Calculated properties

DFT-r2SCAN run on GeScSr (P4/nmm) finished: zz component of the Sr electric-field-gradient tensor in its principal axis system = -1.32 ×10²¹ V/m², EFG asymmetry parameter η at the Sr site = 0.00, magnitude of the Sr quadrupole coupling constant = 9.74 MHz, highest NQR transition frequency for Sr = 1.62 MHz, zz component of the Sc electric-field-gradient tensor in its principal axis system = 0.95 ×10²¹ V/m², EFG asymmetry parameter η at the Sc site = 0.00
DFT-r2SCAN run on AgAuBaSr (Amm2) finished: zz component of the Ba electric-field-gradient tensor in its principal axis system = -1.21 ×10²¹ V/m², EFG asymmetry parameter η at the Ba site = 0.92, magnitude of the Ba quadrupole coupling constant = 6.89 MHz, highest NQR transition frequency for Ba = 3.90 MHz, zz component of the Sr electric-field-gradient tensor in its principal axis system = 2.65 ×10²¹ V/m², EFG asymmetry parameter η at the Sr site = 0.00
r2SCAN+rVV10 run on cubic CdCl3Cs finished: zz component of the Cs electric-field-gradient tensor in its principal axis system = 0.00 ×10²¹ V/m², zz component of the Cd electric-field-gradient tensor in its principal axis system = 0.00 ×10²¹ V/m², zz component of the Cl electric-field-gradient tensor in its principal axis system = 12.5 ×10²¹ V/m², EFG asymmetry parameter η at the Cl site = 0.00, magnitude of the Cl quadrupole coupling constant = 24.7 MHz, highest NQR transition frequency for Cl = 12.3 MHz
DFT-r2SCAN run on Ag2Ba2Sr (P4/mbm) finished: zz component of the Ba electric-field-gradient tensor in its principal axis system = 4.00 ×10²¹ V/m², EFG asymmetry parameter η at the Ba site = 0.86, magnitude of the Ba quadrupole coupling constant = 22.8 MHz, highest NQR transition frequency for Ba = 12.7 MHz, zz component of the Sr electric-field-gradient tensor in its principal axis system = 0.84 ×10²¹ V/m², EFG asymmetry parameter η at the Sr site = 0.00
DFT-r2SCAN run on Cs2F5Tl3 (C2/m) finished: zz component of the Cs electric-field-gradient tensor in its principal axis system = 1.14 ×10²¹ V/m², EFG asymmetry parameter η at the Cs site = 0.17, magnitude of the Cs quadrupole coupling constant = 0.094 MHz, highest NQR transition frequency for Cs = 0.020 MHz
r2SCAN+rVV10 run on LaAu3(CN)6·3H2O (P6_3/mcm) finished: zz component of the O electric-field-gradient tensor in its principal axis system = -14.7 ×10²¹ V/m², EFG asymmetry parameter η at the O site = 0.70, magnitude of the O quadrupole coupling constant = 9.10 MHz, highest NQR transition frequency for O = 2.53 MHz, zz component of the N electric-field-gradient tensor in its principal axis system = -6.78 ×10²¹ V/m², EFG asymmetry parameter η at the N site = 0.08
DFT-r2SCAN run on HfRh4Sc2Y (R-3m) finished: zz component of the Y electric-field-gradient tensor in its principal axis system = 0.62 ×10²¹ V/m², EFG asymmetry parameter η at the Y site = 0.00, zz component of the Sc electric-field-gradient tensor in its principal axis system = 0.23 ×10²¹ V/m², EFG asymmetry parameter η at the Sc site = 0.00, magnitude of the Sc quadrupole coupling constant = 1.21 MHz, highest NQR transition frequency for Sc = 0.260 MHz
DFT-r2SCAN run on BaIr2Zn5 (Immm) finished: zz component of the Ba electric-field-gradient tensor in its principal axis system = -11.6 ×10²¹ V/m², EFG asymmetry parameter η at the Ba site = 0.46, magnitude of the Ba quadrupole coupling constant = 66.3 MHz, highest NQR transition frequency for Ba = 34.3 MHz